Ga2SiSe [I-42d, No. 122], under biaxial strain of +0.5% in the (100) plane; r²SCAN+D3(BJ); calculated VBM–CBM gap 1.34 eV
WV2N [C2/m, No. 12]; DFT-HSE06; calculated VBM–CBM gap 0.00 eV
Mg4SnC2Sb [P-6m2, No. 187]; r²SCAN+SOC; calculated VBM–CBM gap 0.00 eV
VRuGe [P-6m2, No. 187], lattice fixed to that of NbRuGe; DFT-HSE06; calculated VBM–CBM gap 0.00 eV
YSbO2F2 [P-4m2, No. 115]; DFT-r2SCAN; calculated VBM–CBM gap 1.36 eV
TiGeO4 [I-4m2, No. 119], (001) in-plane biaxial strain of +2.4%, no out-of-plane cell relaxation; DFT-r2SCAN; calculated VBM–CBM gap 2.85 eV
tellurium disulfide (TeS2) [R-3m, No. 166], under biaxial strain of -3% in the (0001) plane; HSE06+D3; calculated VBM–CBM gap 1.05 eV
SrAg2Se2 [P-3m1, No. 164]; HISS+SOC; calculated VBM–CBM gap 1.76 eV